r2SCAN+rVV10 with HSE06 band edges predicts that Pm-3m ScRh3(111) on C2/c ZnSiO3(100) (remark: this method failed a lab check: a barrier's change between two metals on one substrate) has a Schottky barrier height for electrons of 1.18 eV and a Schottky barrier height for holes of 4.37 eV. r2SCAN with hybrid band edges gives a single-layer MoS<sub>2</sub> channel with an a-Zr<sub>0.8</sub>Sr<sub>0.2</sub>O<sub>1.8</sub> dielectric (remark: a learned potential made the glass; this method failed its lab check) a conduction-band offset ΔE<sub>c</sub> (Zr<sub>0.8</sub>Sr<sub>0.2</sub>O<sub>1.8</sub> relative to MoS<sub>2</sub>) of 2.738 eV and a valence-band offset ΔE<sub>v</sub> (barrier for holes) of 1.001 eV. r2SCAN+rVV10 with HSE06 band edges predicts that polar orthorhombic hafnia-structured HfO<sub>2</sub>(100) with a Co(0001) overlayer has a Schottky barrier height for electrons of 2.05 eV. r2SCAN+rVV10 with HSE06 band edges predicts that Na(110) on GaN(10−10) (wurtzite structure) has a Schottky barrier height for electrons of 0.98 eV. r2SCAN with HSE06 band edges predicts that the PdSn<sub>3</sub>/ZnO(000-1) interface (remark: this method failed its lab check) has a Schottky barrier height for electrons of 0.09 eV and a Schottky barrier height for holes of 2.41 eV. r2SCAN+rVV10 with HSE06 band edges gives fcc Rh(111)/orthorhombic Si<sub>2</sub>CN<sub>4</sub>(100) (remark: this method failed a lab check: a barrier's change between two metals on one substrate) a Schottky barrier height for electrons of 3.38 eV and a Schottky barrier height for holes of 2.39 eV. r2SCAN+rVV10 with HSE06 band edges gives an IrO<sub>2</sub>(110) contact to single-layer ZrNCl (remark: this method failed a lab check: a barrier's change between two contacts, against spectra) a Schottky barrier height for electrons of 1.25 eV and a Schottky barrier height for holes of 1.631 eV. r2SCAN+rVV10 with HSE06 band edges gives PbWO<sub>4</sub>(101) with a Cu(001) overlayer a Schottky barrier height for electrons of 1.78 eV. r2SCAN with HSE06 band edges predicts that Re on 3C-SiC(001) (remark: this method failed its lab check) has a Schottky barrier height for electrons of 0.65 eV and a Schottky barrier height for holes of 1.57 eV. In the lab, Re on SiC (6H) shows a Schottky barrier for electrons of 0.8 eV (single crystal, (0001) face, 298 K, n-type, Si-face, XPS). r2SCAN with HSE06 band edges gives the NbCrN/ZnO(0001) interface (remark: this method failed its lab check) a Schottky barrier height for electrons of -0.65 eV and a Schottky barrier height for holes of 3.15 eV. r2SCAN+rVV10 with HSE06 band edges gives cubic FeNi<sub>3</sub>(110)/cubic ZrO<sub>2</sub>(110) (remark: this method failed a lab check: a barrier's change between two metals on one substrate) a Schottky barrier height for electrons of 1.66 eV and a Schottky barrier height for holes of 3.33 eV. r2SCAN+rVV10 with HSE06 band edges predicts that KCl(001) with a Co(0001) overlayer has a Schottky barrier height for electrons of 2.82 eV. r2SCAN with HSE06 band edges predicts that TaPd3 on CdZnTe2(001) (remark: this method failed its lab check) has a Schottky barrier height for electrons of 0.89 eV and a Schottky barrier height for holes of 0.59 eV. r2SCAN with HSE06 band edges gives the V<sub>3</sub>Si/Si(100) interface, with Te segregation (remark: this method failed its lab check) a Schottky barrier height for electrons of 0.39 eV and a Schottky barrier height for holes of 0.73 eV. r2SCAN with hybrid band edges gives a GaN channel with an a-Ba<sub>0.8</sub>Nb<sub>0.2</sub>O<sub>1.3</sub> dielectric (remark: a learned potential made the glass; this method failed a lab check: barrier for electrons) a conduction-band offset ΔE<sub>c</sub> (Ba<sub>0.8</sub>Nb<sub>0.2</sub>O<sub>1.3</sub> relative to GaN) of 1.524 eV. r2SCAN with HSE06 band edges predicts that ScSi on InP(110) (remark: this method failed a lab check: a barrier's change between two contacts on one III–V crystal; this method failed a lab check: a barrier's change between two nitrides or other such compounds on Si or Ge) has a Schottky barrier height for electrons of 0.29 eV and a Schottky barrier height for holes of 1.04 eV. r2SCAN+rVV10 with HSE06 band edges gives orthorhombic Ni<sub>3</sub>B(010)/trigonal HfSe<sub>2</sub>(0001) (remark: this method failed a lab check: a barrier's change between two metals on one substrate) a Schottky barrier height for electrons of 0.20 eV and a Schottky barrier height for holes of 0.80 eV. r2SCAN+rVV10 with HSE06 band edges predicts that tetragonal Hf<sub>3</sub>Ge(100)/monoclinic Lu<sub>2</sub>WO<sub>6</sub>(100) (remark: this method failed a lab check: a barrier's change between two metals on one substrate) has a Schottky barrier height for electrons of 0.45 eV and a Schottky barrier height for holes of 4.29 eV. r2SCAN+rVV10 with HSE06 band edges predicts that cubic LaS(100)/orthorhombic Sr<sub>2</sub>SnS<sub>4</sub>(100) (remark: this method failed a lab check: a barrier's change between two metals on one substrate) has a Schottky barrier height for electrons of 0.38 eV and a Schottky barrier height for holes of 3.21 eV. r2SCAN with HSE06 band edges predicts that the YAs/ZnSe(001) interface (remark: this method failed a lab check: a barrier's change between two contacts on one III–V crystal; this method failed a lab check: a barrier's change between two nitrides or other such compounds on Si or Ge) has a Schottky barrier height for electrons of 0.99 eV and a Schottky barrier height for holes of 1.30 eV. r2SCAN+rVV10 with HSE06 band edges predicts that a Cd(0001) contact to single-layer α-In<sub>2</sub>Se<sub>3</sub> (tetrahedral In down) (remark: this method failed a lab check: a barrier's change between two contacts, against spectra) has a Schottky barrier height for electrons of 0.085 eV and a Schottky barrier height for holes of 1.453 eV. r2SCAN with HSE06 band edges predicts that Cr3Si on GaAs(110) (remark: this method failed a lab check: a barrier's change between two contacts on one III–V crystal; this method failed a lab check: a barrier's change between two nitrides or other such compounds on Si or Ge) has a Schottky barrier height for electrons of 0.52 eV and a Schottky barrier height for holes of 0.71 eV. r2SCAN+rVV10 with HSE06 band edges predicts that hexagonal Cr<sub>2</sub>AlC(0001)/tetragonal Cu<sub>2</sub>ZnGeSe<sub>4</sub>(103) (remark: this method failed a lab check: a barrier's change between two metals on one substrate) has a Schottky barrier height for electrons of 0.25 eV and a Schottky barrier height for holes of 0.55 eV. r2SCAN with HSE06 band edges gives the Ca<sub>5</sub>Sb<sub>3</sub>/4H-SiC(0001) interface (remark: this method failed its lab check) a Schottky barrier height for electrons of 1.05 eV and a Schottky barrier height for holes of 2.08 eV.